* (0001) surface of graphite, one impact of a neutral 42 eV Ar atom, incident along the normal, on a line that passes 0.08 Å from C at the top and 1.36 Å from C at the top, slab at 0 K: r2SCAN molecular dynamics (remark: not checked against measurements; one trajectory, not a mean) kinetic energy of the reflected Ar 6.57 eV, share of its energy that the reflected Ar keeps 15.7 %, exit angle of the reflected Ar (from the normal) 3 degrees, scattering angle of the reflected Ar (from its incident direction) 177 degrees
* initially clean buckled-dimer Si(100)-p(2×2) with 10.2 Cl atoms added per nm², one impact of a neutral 25 eV Ar atom, incident along the normal, aimed at a point 0.1 Å from the highest atom, which is Cl, on a line that passes 0.10 Å from Cl 1.0 Å above the top and 1.68 Å from Si at the top, slab at 0 K: r2SCAN molecular dynamics (remark: not checked against measurements; one trajectory, not a mean) kinetic energy of the reflected Ar 0.10 eV, share of its energy that the reflected Ar keeps 0.4 %, exit angle of the reflected Ar (from the normal) 70 degrees, scattering angle of the reflected Ar (from its incident direction) 110 degrees
* fluorinated (1̄11) facet of m-HfO₂ carrying 18.3 F per nm², one impact of a neutral 50 eV Ar atom, incident along the normal, aimed at a point 0.1 Å from the middle of the widest gap between the top atoms, on a line that passes 1.73 Å from F 1.0 Å above the top and 1.85 Å from F 0.3 Å above the top, slab at 0 K: r2SCAN molecular dynamics (remark: not checked against measurements; one trajectory, not a mean) kinetic energy of the reflected Ar 14.20 eV, share of its energy that the reflected Ar keeps 28.4 %, exit angle of the reflected Ar (from the normal) 21 degrees, scattering angle of the reflected Ar (from its incident direction) 159 degrees
* initially bare Cu(111), after adding 9.1 Cl per nm², one impact of a neutral 25 eV Ar atom, incident along the normal, on a line that passes 0.30 Å from Cu 0.5 Å below the top and 1.30 Å from Cu 2.5 Å below the top, slab at 0 K: r2SCAN molecular dynamics (remark: not checked against measurements; one trajectory, not a mean) kinetic energy of the reflected Ar 3.31 eV, share of its energy that the reflected Ar keeps 13.2 %, exit angle of the reflected Ar (from the normal) 5 degrees, scattering angle of the reflected Ar (from its incident direction) 175 degrees